First-principles data

compound; space group; functional; DOS spin polarization near E_F [%]
SrBeTiPb2; P4/nmm, no. 129; GGA-PBE; -8.36